non-crystalline In0.59Sn0.41Ox by r2SCAN meta-GGA (remark: a learned potential made the glass) → DC dielectric constant 16.010
non-crystalline Zr0.57Ti0.26Hf0.12Nb0.05O2.02 by r2SCAN meta-GGA (remark: a learned potential made the glass) → DC dielectric constant 24.721
non-crystalline HfO₂–Al₂O₃–ZrO₂ (66.7 mol% HfO₂, 11.1 mol% Al₂O₃, 22.2 mol% ZrO₂) by r2SCAN meta-GGA (remark: a learned potential made the glass) → DC dielectric constant 19.154
amorphous Sn71Ga21In8 oxide by r2SCAN meta-GGA (remark: a learned potential made the glass) → DC dielectric constant 13.784
amorphous Si93Ca7 oxynitride with 51% N by r2SCAN meta-GGA (remark: a learned potential made the glass) → DC dielectric constant 6.805
amorphous Hf55Al33Si12 oxide by r2SCAN meta-GGA (remark: a learned potential made the glass) → DC dielectric constant 13.349
non-crystalline Hf0.76La0.14Al0.1O1.88 by r2SCAN meta-GGA (remark: a learned potential made the glass) → DC dielectric constant 18.486
amorphous Sn52Zn28Al20 oxide by r2SCAN meta-GGA (remark: a learned potential made the glass) → DC dielectric constant 12.810
amorphous Al77P15La8 oxide by r2SCAN meta-GGA (remark: a learned potential made the glass) → DC dielectric constant 9.071
non-crystalline Zr0.54Ti0.26Al0.2O1.9 by r2SCAN meta-GGA (remark: a learned potential made the glass) → DC dielectric constant 21.207
amorphous As22Se78 by r2SCAN meta-GGA (remark: a learned potential made the glass) → DC dielectric constant 9.578
non-crystalline Si0.41B0.29Ca0.16Y0.14O1.63 by r2SCAN meta-GGA (remark: a learned potential made the glass) → DC dielectric constant 7.423
non-crystalline Ge0.15Te0.08Se0.77 by r2SCAN meta-GGA (remark: a learned potential made the glass) → DC dielectric constant 10.832
non-crystalline Si0.79B0.13Al0.08O1.9 by r2SCAN meta-GGA (remark: a learned potential made the glass) → DC dielectric constant 3.810
amorphous Zn63Sn29Al8 oxide by r2SCAN meta-GGA (remark: a learned potential made the glass) → DC dielectric constant 13.530
non-crystalline silicon aluminum barium oxynitride (Al/(Si+Al+Ba) = 0.1, Ba/(Si+Al+Ba) = 0.08, N/(N+O) = 0.69) by r2SCAN meta-GGA (remark: a learned potential made the glass) → DC dielectric constant 8.469